Simulation summary

Compound & System & Method & Remark & Desorption energy of the gas-phase product [eV] \\
\hline
alpha-cristobalite SiO2 (101) surface, single silanol coverage 4.9 /nm² & reaction O-V(NMe2)3* → O-VH(NMe2)2* + MeN=CH2 (β-hydride elimination; following O-H* + V(NMe2)4 → O-V(NMe2)3* + HNMe2; the grafted V is bonded to one O of the surface), surface supercell of 1.63 nm² & HSE06-D3(BJ)//r2SCAN+rVV10 & not checked against measurements; the reference surface isn't in its lowest form & 0.78 \\